Computed values

1. CsK5P2 in P3m1: r²SCAN Hill shear modulus 6.09 GPa, Young's modulus (Voigt–Reuss–Hill average) 16.10 GPa, elastic constant C11 24.97 GPa, elastic constant C12 14.07 GPa, elastic constant C13 7.18 GPa
2. Al₇As₃Sb₄ in R3m: SevenNet-l3i5 (machine-learned potential) Hill shear modulus 21.35 GPa, Young's modulus (Voigt–Reuss–Hill average) 56.65 GPa, elastic constant C11 82.59 GPa, elastic constant C12 37.33 GPa, elastic constant C13 38.81 GPa, elastic constant C33 97.35 GPa
3. RuCo2IrRh2Al6 in Pmm2: PET-OMat-S (machine-learned potential) Hill shear modulus 112.8 GPa, Young's modulus (Voigt–Reuss–Hill average) 282.7 GPa, νH 0.253, polycrystalline longitudinal elastic wave velocity vl 6.399 km s⁻¹, speed of sound (shear waves, polycrystal) 3.680 km s⁻¹, elastic Debye temperature θD 518.3 K
4. Fe₄As₃PSe₄ in P1̄, P1̄ ordering, 50% unlike pairs: MACE-MPA-0 (machine-learned potential) Hill shear modulus 99.10 GPa, Young's modulus (Voigt–Reuss–Hill average) 237.0 GPa, maximum zone-centre vibrational frequency of the computational cell 293.6 1/cm, configurational energy relative to the ordered P1 structure containing 50% unlike pairs -0.655 meV/atom, νH 0.196, polycrystalline longitudinal elastic wave velocity vl 6.062 km s⁻¹
5. MnAuS₂ in P2/c: PET-OMat-S (machine-learned potential) Hill shear modulus 31.96 GPa, Young's modulus (Voigt–Reuss–Hill average) 84.43 GPa, νH 0.321, polycrystalline longitudinal elastic wave velocity vl 4.028 km s⁻¹, speed of sound (shear waves, polycrystal) 2.069 km s⁻¹, elastic Debye temperature θD 265.4 K
6. SrTeSe₂ in P4mm: GGA-PBEsol Hill shear modulus 17.58 GPa, Young's modulus (Voigt–Reuss–Hill average) 46.42 GPa, elastic constant C11 121.6 GPa, elastic constant C12 41.85 GPa, elastic constant C13 6.10 GPa, elastic constant C33 66.48 GPa
7. AgCsC₂ in P4₂/mmc: GGA-PBEsol Hill shear modulus 11.03 GPa, Young's modulus (Voigt–Reuss–Hill average) 28.76 GPa, elastic constant C11 140.8 GPa, elastic constant C12 4.32 GPa, elastic constant C13 6.54 GPa
8. AlPt₂Ti in P4/mmm: EAM (force field) (remark: doubtful: it relaxed to a cell whose proportions differ from the given one's by over 8%) Hill shear modulus 46.51 GPa, Young's modulus (Voigt–Reuss–Hill average) 128.5 GPa, elastic constant C11 256.7 GPa, elastic constant C12 128.8 GPa, elastic constant C13 159.5 GPa, elastic constant C33 214.4 GPa
9. Ni₇Re in P6̄m2: PET-OMat-S (machine-learned potential) Hill shear modulus 89.03 GPa, Young's modulus (Voigt–Reuss–Hill average) 236.5 GPa, elastic constant C11 370.8 GPa, elastic constant C12 177.4 GPa, elastic constant C13 141.8 GPa, elastic constant C33 404.4 GPa
10. InAg₂AuLa₄ in R3̄m: PET-MAD-S 1.6 (machine-learned potential) Hill shear modulus 12.21 GPa, Young's modulus (Voigt–Reuss–Hill average) 34.18 GPa, elastic constant C11 72.48 GPa, elastic constant C12 52.48 GPa, elastic constant C13 43.19 GPa, elastic constant C33 85.37 GPa
11. SnBePAs in Cc: GGA-PBEsol Hill shear modulus 46.87 GPa, Young's modulus (Voigt–Reuss–Hill average) 115.7 GPa, νH 0.234, polycrystalline longitudinal elastic wave velocity vl 5.361 km s⁻¹, speed of sound (shear waves, polycrystal) 3.160 km s⁻¹
12. PbS2 in P42/nmc: LDA (remark: doubtful: it relaxed to a cell whose proportions differ from the given one's by over 8%) Hill shear modulus 13.16 GPa, Young's modulus (Voigt–Reuss–Hill average) 35.83 GPa, elastic constant C11 79.94 GPa, elastic constant C12 29.78 GPa, elastic constant C13 38.61 GPa, elastic constant C33 40.34 GPa
13. Cu₂CaAsSb in P3m1: PET-OMat-S (machine-learned potential) Hill shear modulus 18.06 GPa, Young's modulus (Voigt–Reuss–Hill average) 48.86 GPa, elastic constant C11 84.35 GPa, elastic constant C12 46.30 GPa, elastic constant C13 41.85 GPa, elastic constant C33 70.96 GPa
14. Cu₂Co₅ in Immm: PET-OMat-S (machine-learned potential) Hill shear modulus 76.47 GPa, Young's modulus (Voigt–Reuss–Hill average) 200.7 GPa, νH 0.312, polycrystalline longitudinal elastic wave velocity vl 5.580 km s⁻¹, speed of sound (shear waves, polycrystal) 2.915 km s⁻¹, elastic Debye temperature θD 435.0 K
15. Cu₅Ni₆Rh in Immm: SevenNet-l3i5 (machine-learned potential) Hill shear modulus 60.24 GPa, Young's modulus (Voigt–Reuss–Hill average) 161.9 GPa, νH 0.344, polycrystalline longitudinal elastic wave velocity vl 5.214 km s⁻¹, speed of sound (shear waves, polycrystal) 2.541 km s⁻¹, elastic Debye temperature θD 377.0 K
16. ScInSe2 in R3m: PET-OMAD-S (machine-learned potential) Hill shear modulus 22.76 GPa, Young's modulus (Voigt–Reuss–Hill average) 58.03 GPa, elastic constant C11 68.57 GPa, elastic constant C12 25.59 GPa, elastic constant C13 27.69 GPa, elastic constant C33 91.01 GPa
17. ZnSiO3 in R32: GGA-PBEsol Hill shear modulus 87.34 GPa, Young's modulus (Voigt–Reuss–Hill average) 232.7 GPa, elastic constant C11 367.1 GPa, elastic constant C12 219.3 GPa, elastic constant C13 119.2 GPa
18. GaIn₄Sb₅ in R3̄m: MACE-MPA-0 (machine-learned potential) Hill shear modulus 18.06 GPa, Young's modulus (Voigt–Reuss–Hill average) 47.96 GPa, elastic constant C11 70.21 GPa, elastic constant C12 28.98 GPa, elastic constant C13 40.26 GPa, elastic constant C33 58.64 GPa
19. IrNbSi in F4̄3m: PET-OMat-S (machine-learned potential) Hill shear modulus 92.46 GPa, Young's modulus (Voigt–Reuss–Hill average) 241.1 GPa, elastic constant C11 307.9 GPa, elastic constant C12 152.9 GPa, elastic constant C44 104.0 GPa, νH 0.304
20. BiLa₄SbSe₂ in P2/m: SevenNet-l3i5 (machine-learned potential) Hill shear modulus 23.01 GPa, Young's modulus (Voigt–Reuss–Hill average) 60.78 GPa, νH 0.321, polycrystalline longitudinal elastic wave velocity vl 3.597 km s⁻¹, speed of sound (shear waves, polycrystal) 1.847 km s⁻¹, elastic Debye temperature θD 193.7 K
21. Ta₈N in P4₂/mnm: PET-OMat-S (machine-learned potential) Hill shear modulus 68.84 GPa, Young's modulus (Voigt–Reuss–Hill average) 186.0 GPa, elastic constant C11 307.6 GPa, elastic constant C12 144.6 GPa, elastic constant C13 169.2 GPa, elastic constant C33 288.5 GPa
22. InAlS3 in R3c: MACE-MPA-0 (machine-learned potential) Hill shear modulus 31.63 GPa, Young's modulus (Voigt–Reuss–Hill average) 83.92 GPa, elastic constant C11 136.7 GPa, elastic constant C12 69.39 GPa, elastic constant C13 47.99 GPa, elastic constant C33 125.8 GPa
23. MoV₂Ti in Immm: MACE-MPA-0 (machine-learned potential) Hill shear modulus 34.79 GPa, Young's modulus (Voigt–Reuss–Hill average) 97.46 GPa, νH 0.401, polycrystalline longitudinal elastic wave velocity vl 5.543 km s⁻¹, speed of sound (shear waves, polycrystal) 2.256 km s⁻¹, elastic Debye temperature θD 308.9 K
24. Ni₅Ru₄ in I4/mmm, keeping the Ru₄Ir₅ lattice: SevenNet-l3i5 (machine-learned potential) Hill shear modulus 37.67 GPa, Young's modulus (Voigt–Reuss–Hill average) 99.82 GPa, elastic constant C11 134.2 GPa, elastic constant C12 75.71 GPa, elastic constant C13 73.08 GPa, elastic constant C33 142.9 GPa